DFT results

a-InGaZnO (In:Ga:Zn = 4:2:3), O atom (bonded to 2 In, 1 Ga and 1 Zn; 3.48 Å from the defect) at interstitial H (charge +1; as a hydroxyl; nearest metals Ga at 2.3 Å, Zn at 2.4 Å, Ga at 2.8 Å, In at 3.1 Å and Zn at 3.2 Å)
functional: LAK on r²SCAN geometries
remark: such values missed their lab check; a learned potential made the glass
quadrupole coupling C_Q of ¹⁷O: 2.44 MHz

clean 2×1-reconstructed Si(001) surface, band of the symmetric Si-H stretch of SiH2 bonded to two Si (one mode per cell) at the reacting site after the step SiH2(g) → SiH2* (at the two atoms of one dimer (bare Si and bare Si)), 2.4 nm² per periodic cell
functional: r²SCAN+rVV10
remark: the product may have lower forms
harmonic wavenumber: 2198 cm-1
anharmonic wavenumber (Morse estimate): 2119 cm-1
harmonic wavenumber with D in place of H: 1571 cm-1

wurtzite AlN (space group P63mc), interstitial Ar, with the pure elements as reservoirs
functional: HSE06
remark: a lower state may be missing; not converged with the cell's size; not checked against measurements
formation energy with Fermi level in mid gap: 10.47 eV
most stable charge with Fermi level in mid gap: 0.00 e
formation energy with Fermi level at valence band top (charge +2): 7.51 eV
formation energy with Fermi level at valence band top (charge +1): 8.83 eV
formation energy with Fermi level at valence band top (charge 0): 10.47 eV

hydroxylated monoclinic ZrO2(-111), with 4.5 bridging OH per nm², HfCl4 adsorbed on a full inhibitor layer of (dimethylamino)trimethylsilane (bound by SiMe3(NMe2) + H* → SiC3H9* + C2H7N; 3.0 per nm²), less one molecule per cell,, 1.33 nm² cell, gas at 10 Pa
functional: transition-state theory on rev-vdW-DF2//r²SCAN+rVV10
remark: not checked against measurements; with estimated vibrations
log10 of the equilibrium fractional coverage by the intact molecule, ignoring reactions (250 °C): 0.0

Na–Tc pair (neutral atoms, isolated), lowest state found, head-on (180° c.m. scattering), c.m. energies
functional: scalar-relativistic ωB97M-V
remark: not checked against measurements
distance of closest approach (at 1 eV): 2.036 Å
distance of closest approach (at 3 eV): 1.827 Å
distance of closest approach (at 10 eV): 1.514 Å
distance of closest approach (at 30 eV): 1.250 Å
distance of closest approach (at 100 eV): 0.955 Å
distance of closest approach (at 300 eV): 0.702 Å

CsCl-type RuSi(110) slab with one W-for-Si substitution 2.1 Å below its Ru/Si-terminated surface
functional: r²SCAN+rVV10 on rescaled rev-vdW-DF2 geometries
remark: the same calculation in rev-vdW-DF2 missed its lab check on pure metals
substitution energy (W taken from solid W, Si returned to solid Si): 1.68 eV
segregation energy (from the like site 4.2 Å deep, negative if this site is favored): -0.57 eV

tetragonal perovskite barium metatitanate, Mo_i
functional: DD-RSH-CAM
remark: the perfect host is probably unstable at 0 K; a lower state may be missing; this method missed its lab check on levels
zero phonon line (hole capture at charge +4): 2.23 eV
relaxation energy (hole capture at charge +4): 1.40 eV
mean phonon energy (hole capture at charge +4): 73 meV
classical barrier to nonradiative capture (hole capture at charge +4): 0.12 eV
emission peak if radiative (hole capture at charge +4): 0.83 eV
emission width at 300 K (hole capture at charge +4): 0.80 eV

gaseous GeHBr2, name: dibromogermyl radical
functional: PBE0-D3(BJ)//ωB97X-D3(BJ)
remark: not checked against measurements
vertical ionization energy: 8.89 eV
adiabatic ionization energy: 7.96 eV
vertical electron affinity: 2.19 eV
adiabatic electron affinity: 3.03 eV
anion vertical detachment energy: 3.54 eV

Ta(HCl)NCl2* → TaNCl2* + HCl* on the N-terminated ε-TaN(10-11) surface
functional: rev-vdW-DF2
remark: this method missed its lab check; freeing the products takes more than this barrier; no saddle was found on the path; a reactant or product has no intact minimum
energy of the proposed path's top above the adsorbed reactant: 0.00 eV

reaction PtF5(g) + e⁻ → PtF4⁻(g) + F(g)
functional: r²SCAN-D4//ωB97X-D3(BJ)
remark: not checked against measurements
thermochemical threshold energy at 0 K: -3.16 eV

a-InGaZnO4 at a low density of 5.24 g/cm³, O atom (bonded to 1 In and 2 Ga; 2.60 Å from the defect) at an O vacancy (charge 0; the missing O was bonded to 2 Ga and 1 Zn; nearest metals Ga at 1.6 Å, Ga at 1.7 Å, Zn at 2.6 Å, Ga at 3.3 Å and Zn at 3.5 Å)
functional: r2SCAN
remark: not checked against measurements; a learned potential made the glass; with the core hole its sign may differ
initial-state O 1s binding-energy shift (relative to its element's mean in the defect-free film): 0.31 eV
initial-state O 1s binding-energy shift (relative to the same atom without the defect): -0.01 eV

monoclinic hafnium(IV) oxide (space group P21/c), Co_i, spin state with total moment 1 μB for defect charge +2 and 2 μB for defect charge +1
functional: HISS
remark: a lower electronic state was found; the host also self-traps holes; such values missed their lab check
vertical emission energy if radiative (hole capture at charge +1): 2.22 eV
vertical photoionization energy (hole release from charge +2): 5.09 eV

surface reaction Al(CH3)ClF_ads → AlClF_ads + CH3_ads on Al3Ti(110), Al termination
functional: harmonic transition-state theory on optB88-vdW//rev-vdW-DF2
remark: the same calculation in rev-vdW-DF2 missed its lab check on barriers
log10 of the forward rate constant in s⁻¹ (200 °C): 8.0
log10 of the forward rate constant in s⁻¹ (300 °C): 8.7
log10 of the forward rate constant in s⁻¹ (400 °C): 9.3
log10 of the backward rate constant in s⁻¹ (300 °C, per site at unit coverages): 11.9
log10 of the reaction probability per collision from the gas (300 °C): 0.0

L10 PtZn (space group P4/mmm)
functional: RPBE + Boltzmann transport with electron-phonon scattering
remark: the same calculation in r2SCAN missed its lab check
phonon-limited resistivity at 295 K (along a): 4.19 μΩ cm
phonon-limited resistivity at 295 K (along c): 2.68 μΩ cm
phonon-limited resistivity at 295 K (from the conductivity's mean over directions): 3.53 μΩ cm
electron mean free path at 295 K, as ρλ over the phonon-limited resistivity: 31.2 nm

O at the (10-12)[1-210] symmetric tilt grain boundary of hcp Ti, most energetically favourable site, 1 impurity atom per 0.81 nm²
functional: r2SCAN
remark: the host has moments that may be an artifact
shortest O-Ti distance from the solute: 2.05 Å
Voronoi volume of the O solute: 8.8 Å³

bare NiAl(110) surface, I atom (bonded to Si; one of 3 alike) of intact adsorbed SiI4, θ = 1.08 nm⁻²
functional: r²SCAN on r²SCAN+rVV10 geometries
remark: at best metastable, as a reacted form is lower
Bader charge of I (ground state): -0.47 e
Bader charge of I (with the core hole, counting its charge): 0.03 e
adsorbate's gain of Bader electrons with the core hole (which overstates the charge transfer): 0.85

Cl-for-O substitution in amorphous In-Ga oxide with 1 In to every 1 Ga, at an O site with original bond lengths of 1.84 and 1.86 Å (Ga–O) and 2.08 Å (In–O)
functional: DD-PBE0
remark: a learned potential made the glass; not checked against measurements; one site in one model; the ion has left its site, so it's more like an interstitial near a neutral vacancy; includes a lasting rearrangement of the glass
transition level below conduction band (+1/-1): -0.72 eV

tungsten at the Σ7 (321)[-111] symmetric tilt grain boundary in body-centered cubic molybdenum, most energetically favourable site, 1 impurity atom per 0.93 nm²
functional: r2SCAN
shortest W-Mo distance from the solute: 2.69 Å
Bader charge of the W solute: -0.14 e
Voronoi volume of the W solute: 15.6 Å³

the gas-phase dissociative electron attachment e⁻ + InFBr → InBr⁻ + F
functional: r²SCAN-D4//ωB97X-D3(BJ)
remark: not checked against measurements
thermochemical threshold energy at 0 K: 2.31 eV

bare Ru(0001), pentakis(dimethylamido)tantalum adsorbed on a full inhibitor layer of (dimethylamino)trimethylsilane (bound by SiMe3(NMe2) → SiC5H14N* + ½ H2; 1.9 per nm²), 1.57 nm² cell
functional: optB88-vdW//r²SCAN+rVV10
remark: not checked against measurements
molecular adsorption energy (negative if bound): -0.82 eV

gas-phase reaction AlMe2(OiPr) + HF → AlMe2F + iPrOH
functional: ωB97M-V//PBE0-D3(BJ) in PySCF
remark: not checked against measurements; the reactants first form a complex; the barrier from the reactants' complex may be much higher
activation enthalpy at 298 K (one step, from separated reactants): -40.7 kJ/mol

the gas-phase reaction SiH(NMe2)3 + NH3 → Si(NH2)(NMe2)3 + H2
functional: CCSD(T)//PBE0-D3(BJ)
remark: not checked against measurements; the barrier from the reactants' complex may be much higher
activation enthalpy at 298 K (one step, from separated reactants): 173.1 kJ/mol

bare C54-phase TiSi2(001), HfCl4 adsorbed on a full inhibitor layer of (dimethylamino)trimethylsilane (bound by SiMe3(NMe2) → SiC3H9* + C2H6N*; 1.3 per nm²), in-plane cell area 1.57 nm²
functional: transition-state theory on rev-vdW-DF2//r²SCAN+rVV10
remark: not checked against measurements; it binds more strongly between the inhibitors; the slab has a lower form; with estimated vibrations
log10 of the rate constant of molecular desorption in s⁻¹ (150 °C): 12.3

CH2CH* → CH2C* + H* on the Ni/Si-terminated NiSi(010) surface (lattice parameters b < a < c)
functional: harmonic transition-state theory on r²SCAN+rVV10//rev-vdW-DF2
remark: the same calculation in rev-vdW-DF2 missed its lab check on barriers; the barrier may be too low, as DFT didn't follow the whole path
log10 of the forward rate constant in s⁻¹ (200 °C): 3.2
log10 of the forward rate constant in s⁻¹ (300 °C): 5.0
log10 of the forward rate constant in s⁻¹ (400 °C): 6.2
log10 of the backward rate constant in s⁻¹ (300 °C, per site at unit coverages): 3.2

tricarbonyl(2,3-dimethylbutadiene)ruthenium adsorbed on bare W(110), coverage 0.88 per nm², intact
functional: rev-vdW-DF2
remark: at best metastable, as a reacted form is lower in r2SCAN+rVV10
shortest bond from adsorbate Ru to surface W: 2.74 Å

a-Si3N4 surface bearing 4.3 NH2 groups and 4.3 NH groups per nm², MoCl5 adsorbed on a full inhibitor layer of HCOOH (bound by HCOOH + NH2* → CHO2* + NH3; 4.3 per nm²), in-plane cell area 1.16 nm²
functional: r²SCAN+rVV10
remark: not checked against measurements; one patch of a glass that a learned potential made; the slab has a lower form
molecular adsorption energy (negative if bound): -1.09 eV

Y-doped In2O3 (Ia-3, 9.5×10²⁰ cm⁻³, 3.12% of In sites substituted), periodic array of neutral dopants, site beside 6 O, at the undoped r2SCAN lattice, site symmetry 2
functional: r2SCAN
remark: not checked against measurements; another form is close in energy, and other methods may prefer it
mean nearest-neighbor distance of Y: 2.251 Å
shortest nearest-neighbor distance of Y: 2.199 Å
longest nearest-neighbor distance of Y: 2.304 Å
displacement of Y from the lattice site: 0.01 Å
mean nearest-neighbor distance of the replaced atom in the undoped host: 2.189 Å
mean linear lattice strain if the cell were freed: 0.150 %

Hf5Rh2In4 (space group Pbam), geometry optimized at the r²SCAN level, axis convention c < a < b
functional: HSE06 + Boltzmann transport with a constant mean free path
remark: not checked against measurements
transverse orbital magnetoresistance Δρ/ρ (averaged over three axes, with field times mean free path at 100 T nm): 4.7 %
transverse orbital magnetoresistance Δρ/ρ (averaged over three axes, with field times mean free path at 1000 T nm): 110 %
longitudinal orbital magnetoresistance Δρ/ρ (averaged over three axes, with field times mean free path at 100 T nm): 1.6 %
longitudinal orbital magnetoresistance Δρ/ρ (averaged over three axes, with field times mean free path at 1000 T nm): 19 %

clean Si(001)-2×1, with its top layer of As, reaction P (adatom) + As (top layer) → P (top layer) + As (adatom) (an adatom's exchange into the top layer), 2.36 nm² cell
functional: RPBE//r²SCAN+rVV10
remark: not checked against measurements
activation barrier: 0.74 eV
reverse barrier: 0.11 eV

adlayer of acac on Al-terminated θ-CuAl2(001), 1.46 nm² cell, acac: acetylacetonate
functional: r²SCAN+rVV10//rev-vdW-DF2
remark: not checked against measurements; the surface itself rearranges; a forced packing, past saturation
mean formation energy per adsorbate (4.8 per nm², against CH4(g), H2O(g) and H2(g)): 4.47 eV

gaseous LuI, name: lutetium monoiodide
functional: PBE0-D3(BJ)//ωB97X-D3(BJ)
remark: not checked against measurements
vertical ionization energy: 6.81 eV
adiabatic ionization energy: 6.82 eV

gas-phase proton-transfer reaction NbF5 + HCOOH → Nb(HCOO)F4 + HF
functional: transition-state theory with Eckart tunneling on ωB97M-V//ωB97X-D3(BJ)
remark: this method missed its lab check on rates; overstated, as the saddle lies below the reactants
log10 of the reaction probability per collision (100 °C, high-pressure limit): -5.4
log10 of the reaction probability per collision (200 °C, high-pressure limit): -5.4
log10 of the reaction probability per collision (300 °C, high-pressure limit): -5.3
log10 of the reaction probability per collision (400 °C, high-pressure limit): -5.2